According to r2SCAN meta-GGA, a vanadium-for-Mn substitution in Ni2In-type MnCoGe (substitution level 1/12) has an a-axis length of 4.070 Å, a length of lattice vector c of 5.301 Å, a ⟨d⟩ from the doped site to its 14 NNs of 2.689 Å and a change in average atomic volume of -0.364 %.
At the r2SCAN meta-GGA level, a Pb-for-Zr substitution (site 1 of 3) in hexagonal Hf1 N6 Zr5 (P-6m2) (substitution level 1/20) shows an a-axis length of 3.193 Å, a length of lattice vector c of 16.55 Å, a ⟨d⟩ from the doped site to its 6 NNs of 2.481 Å and a change in average atomic volume of 1.621 %.
At the r2SCAN meta-GGA level, CsCl-type LiTl shows an a-axis length of 3.453 Å, a density of 8.524 g/cm³, a mean NN distance of 2.990 Å and a shortest interatomic contact of 2.990 Å. In the lab, it shows a = 3.431 Å (β-brass type, 300 K).
At the r2SCAN meta-GGA level, a Te-for-Sb substitution in tetragonal As2 Ga3 Sb1 (P-4m2) (substitution level 1/4) shows an a-axis length of 4.147 Å, a length of lattice vector c of 17.55 Å, a ⟨d⟩ from the doped site to its 4 NNs of 2.717 Å and a change in average atomic volume of 1.670 %.
According to HSE06 hybrid DFT, orthorhombic Li2 O4 S1 (Cmcm) has an a-axis length of 5.538 Å, a b-axis lattice constant of 8.157 Å and a length of lattice vector c of 6.097 Å.
At the r2SCAN meta-GGA level, hexagonal As1 N2 P1 V4 (P-6m2) shows an a-axis length of 3.063 Å, a length of lattice vector c of 11.10 Å, a density of 6.219 g/cm³, a mean NN distance of 2.144 Å and a shortest interatomic contact of 2.003 Å.
According to r²SCAN+D3(BJ), a Bi-for-Ta substitution (site 1 of 2) in 4Hb-TaSe2 (P6_3/mmc) (substitution level 1/16) has an a-axis length of 3.517 Å, a length of lattice vector c of 25.07 Å, a ⟨d⟩ from the doped site to its 6 NNs of 2.748 Å and a change in average atomic volume of 2.336 %.
At the rVV10 level, 4Hb-TaS2 (P6_3/mmc) shows an a-axis length of 3.385 Å and a length of lattice vector c of 23.89 Å. Experimentally, TaS2 (P63/mmc) has a = 3.332, c = 23.62 Å (4Hb).